Computed values

* acid dissociation [FeCl$_2$(H$_2$O)$_4$] ⇌ [FeCl$_2$(OH)(H$_2$O)]⁻ + H⁺ + 2 H$_2$O in water: ωB97M-V/C-PCM//B3LYP-D4 with no outer waters and a literature proton hydration energy (remark: the same calculation in ωB97M-V/SMD missed its lab check) pKa (25 °C) 7.3
* acid–base equilibrium [Ga(C$_2$H$_8$N$_2$)(H$_2$O)$_4$]³⁺ ⇌ H⁺ + [Ga(C$_2$H$_8$N$_2$)(OH)(H$_2$O)$_3$]²⁺ in aqueous medium, ligand, in any protonation state: ethylenediamine: ωB97M-V/C-PCM//B3LYP-D4 with no outer waters and a literature proton hydration energy (remark: the same calculation in ωB97M-V/SMD missed its lab check) pKa (25 °C) -8.8
* aqueous-phase conversion of [Ru(C$_6$H$_6$O$_7$)(H$_2$O)$_4$]⁺ to [Ru(C$_6$H$_5$O$_7$)(H$_2$O)$_3$] with release of H$_2$O and H⁺, ligand, in any protonation state: citrate: PBE0-D3(BJ)/SMD//B3LYP-D4 with no outer waters and a literature proton hydration energy (remark: the same calculation in ωB97M-V/SMD missed its lab check; the method's mean absolute error on like measurements is 4.1 log units) pKa (25 °C) -2.9
* loss of H⁺ from [Zn(C$_2$HO$_4$)(H$_2$O)$_4$]⁺ to give [Zn(C$_2$O$_4$)(H$_2$O)$_4$] in water, ligand, in any protonation state: oxalate: r2SCAN-D4/SMD//B3LYP-D4 with 12 explicit outer waters (remark: the same calculation in ωB97M-V/SMD missed its lab check; the method's mean absolute error on like measurements is 2.6 log units) pKa (25 °C) -0.4
* ionization of aqueous C$_2$H$_3$N$_3$ to C$_2$H$_2$N$_3$⁻ and H⁺, ligand, in any protonation state: 1,2,4-triazole: LC-ωPBE-D3(BJ)/SMD//B3LYP-D4 with no outer waters and a literature proton hydration energy (remark: the same calculation in ωB97M-V/SMD missed its lab check; the method's mean absolute error on like measurements is 3.8 log units) pKa (25 °C) 17.0
* ionization of aqueous C$_4$H$_4$O$_4$ to C$_4$H$_3$O$_4$⁻ and H⁺, ligand, in any protonation state: maleate: ωB97M-V/SMD//B3LYP-D4 with no outer waters and a literature proton hydration energy (remark: this method missed its lab check; the method's mean absolute error on like measurements is 3.0 log units) pKa (25 °C) 2.6, standard Gibbs energy of reaction (Δ$_r$G°) at 25 °C 15.0 kJ mol⁻¹
* aqueous-phase deprotonation reaction [VCl(H$_2$O)$_5$]²⁺ → [VCl(OH)(H$_2$O)$_4$]⁺ + H⁺: LC-ωPBE-D3(BJ)/SMD//B3LYP-D4 with no outer waters and a literature proton hydration energy (remark: the same calculation in ωB97M-V/SMD missed its lab check; the method's mean absolute error on like measurements is 4.1 log units) pKa (25 °C) -1.8
* the aqueous equilibrium [CeCl(H2O)7]³⁺ ⇌ [CeCl(OH)(H2O)6]²⁺ + H⁺: ωB97M-V/C-PCM//B3LYP-D4 with no outer waters and a literature proton hydration energy (remark: the same calculation in ωB97M-V/SMD missed its lab check) pKa (25 °C) -18.4